DFT results

We ran r²SCAN on the (110) surface plane of TiMo2 (I4/mmm) (4.4 Å film) and found that its surface formation energy is 2.70 J/m^2.

We ran r²SCAN on substitutional Ti on the Sn site (TiSn) in Sn6SiO8 (I-4m2) (1 in 12) (remark: doubtful: the moment doesn't fit the electron count, so bands are partly filled on this k-mesh) and found that its net spin magnetization integrated over the cell is 1.333 μ_B and its max. atomic spin moment ms is 0.566 μ_B.

We ran OFR2 on a neutral Pd vacancy (VPd) in Rh2PdSn (I4/mmm) (32-atom cell, from the pure elements) (remark: doubtful: it includes the strain energy of another functional's geometry) and found that its formation energy is 1.06 eV.

We ran r²SCAN on substitutional As on the Ge site (AsGe) (next to 5 Ge, 2 Mo and 3 W) in WMo4Ge10 (Fmmm) (1 in 30) and found that its a-axis lattice constant is 4.694 Å, its b-axis lattice constant is 8.204 Å, its cell length c is 23.47 Å, its mean dopant-site bond length (CN = 10) is 2.729 Å and its ΔV_atom/V_atom is 0.168 %.

We ran HISS on Ta2WSi2 (P4/mbm) and found that its theoretical band-gap energy is 0.00 eV.

When V2WB6 (P6/mmm) is calculated with r²SCAN (remark: doubtful), the density of states within about 0.2 eV of the Fermi energy is 0.370 states/eV per atom.

When Sc2RhZn (Fm-3m) is calculated with PBEsol+DMFT, the largest persistent d-electron local moment in the paramagnet is 0.045 μ_B, the highest instantaneous on-site magnetic moment of the d electrons is 1.177 μ_B and the effective mass enhancement is 1.021.

We ran r²SCAN on Sn substituting for Pb (7-fold site) in Pb2STe (R3m) (1 in 14) and found that its a-axis lattice constant is 4.304 Å, its cell length c is 24.04 Å, its mean dopant-site bond length (CN = 7) is 3.369 Å and its ΔV_atom/V_atom is 0.104 %.

When a neutral C vacancy (VC) in Zr5AlC2 (P-6m2) (32-atom cell, from the pure elements) is calculated with vdW-DF2 (remark: doubtful: it includes the strain energy of another functional's geometry), the formation energy is 2.63 eV.

We ran rSCAN on substitutional Cd on the Ta site (CdTa) in TaAs (tantalum monoarsenide) (I41md) (25% Cd) and found that its theoretical E_LUMO − E_HOMO is 0.000 eV.

When substitutional W on the Mo site (WMo) in Nb2MoRu (Fm-3m) (1 in 8) is calculated with GGA-PBEsol, the density of states within about 0.4 eV of the Fermi energy is 0.542 states/eV per atom.

When the (10-10) surface plane of Ca4Mg3 (R-3) (8.6 Å film) is calculated with PET-MAD-S 1.6 (machine-learned potential), the surface formation energy is 0.62 J/m^2.

We ran HSEsol on NaCaClBr2 (Cmcm) and found that its theoretical minimum direct band gap is 5.327 eV.

We ran WC+SOC on VHfTaC3 (P3m1) and found that its density of states within about 0.4 eV of the Fermi energy is 0.379 states/eV per atom.

When the (101) surface of Zr2TiZn3 (P4/mmm) (9.2 Å film) is calculated with r²SCAN, the mean NN distance is 2.761 Å, the separation of the film's two opposite outermost atomic planes is 8.272 Å and the smallest interatomic separation is 2.674 Å.

When Ta4NbC4 (I4/m) is calculated with r2SCAN+rVV10, the density of states within about 0.4 eV of the Fermi energy is 0.327 states/eV per atom.

When Zr2VAuN (P4/mmm) is calculated with HSE, the density of states within about 0.4 eV of the Fermi energy is 0.460 states/eV per atom, the arithmetic mean of the Voigt and Reuss shear moduli is 93.06 GPa, the modulus of elasticity (Hill average) is 239.7 GPa, the C11 is 340.6 GPa, the C12 is 86.07 GPa and the C13 is 109.7 GPa.

When neutral antisite Be on the Si sublattice (BeSi) in orthorhombic beryllium silicon nitride (Pna21) (32-atom cell) is calculated with r²SCAN, the average nearest-neighbor outward relaxation at the defect site is 0.049 Å and the largest displacement of a host atom is 0.163 Å.

We ran HISS on the (11-20) surface of Sr2YS3 (P-3m1) (8.1 Å film) and found that its density of states within about 0.2 eV of the Fermi energy is 0.345 states/eV per atom.

When substitutional Cd on the Ti site (CdTi) (next to 10 Pd and 4 Ti) in Ti3Pd5 (P4/mmm) (1 in 12) is calculated with GGA-PBEsol, the density of states within about 0.4 eV of the Fermi energy is 0.793 states/eV per atom.

We ran GGA-PBEsol on HfCrP (P-62m) and found that its C33 is 349.0 GPa, its C44 is 167.5 GPa, its isotropic Poisson ratio (VRH) is 0.247, its polycrystalline longitudinal sound velocity is 6.115 km/s, its S-wave velocity of the polycrystalline material is 3.544 km/s and its Debye temperature from elastic constants is 487.6 K.

When substitutional Mn on the Ti site (MnTi) (3-fold site) in Hf2Ti3N4 (P-3m1) (1 in 12) is calculated with HSEsol, the density of states within about 0.4 eV of the Fermi energy is 0.294 states/eV per atom, the spin polarization near the Fermi level is -1.10 % and the max. atomic spin moment ms is 3.804 μ_B.

When Al2PAs (R3) is calculated with r²SCAN, the a-axis lattice constant is 9.677 Å and the cell length c is 11.85 Å.

When substitutional Cu on the Fe site (CuFe) in FeGa3 (iron trigallide) (P42/mnm) (1 in 8) is calculated with r2SCAN+rVV10 (remark: doubtful), the net spin magnetization integrated over the cell is 2.999 μ_B and the max. atomic spin moment ms is 0.945 μ_B.

When Zr4TaN4 (I4/m) is calculated with r2SCAN+SOC, the density of states within about 0.4 eV of the Fermi energy is 0.301 states/eV per atom.

When the (101) surface plane of YAg8 (I4/mmm) (7.6 Å film) is calculated with optB86b-vdW, the electron work function is 4.21 eV.

When substitutional La on the Ca site (LaCa) in CaPd3Au2 (P6/mmm) (1 in 6) is calculated with GGA-PBEsol, the density of states within about 0.4 eV of the Fermi energy is 0.546 states/eV per atom.

We ran r²SCAN on the (001) surface plane of B19 WIr (14.4 Å film) and found that its density of states within about 0.2 eV of the Fermi energy is 0.776 states/eV per atom.

We ran GGA-PBEsol on the (001) surface plane of Fe2Co3Ni4 (C2/m) (10.5 Å film) and found that its magnetic moment per atom is 1.45 Bohr magnetons per atom.

We ran GGA-PBEsol on the (100) surface of Cs3ReO4 (I-42m) (6.7 Å film) and found that its EA is 1.53 eV.

When Hf2PdCu (P4/mmm) is calculated with rev-vdW-DF2 (remark: doubtful: it includes the strain energy of another functional's geometry), the heat of formation is -0.38 eV/atom.

We ran r²SCAN on a neutral Ti-on-Co antisite (next to 10 Co and 2 Ti) in TiCo8 (I4/mmm) (27-atom cell) (remark: doubtful) and found that its density of states within about 0.4 eV of the Fermi energy is 0.816 states/eV per atom, its spin polarization near the Fermi level is -57.70 %, its net spin magnetization integrated over the cell is 33.09 μ_B and its max. atomic spin moment ms is 1.811 μ_B.